DFT results

- F_O in amorphous In-Ga-Zn-O (In:Ga:Zn = 2:1:1), charge -1, as a fluoride ion, with two electrons trapped near it, with F bonded to Ga at 1.93 Å, Ga at 1.94 Å, Zn at 2.41 Å: r2SCAN (remark: a learned potential made the glass) harmonic wavenumber of the highest localised defect vibration (host immobilised) 447 1/cm, Bader partial charge on that fluorine -0.80 e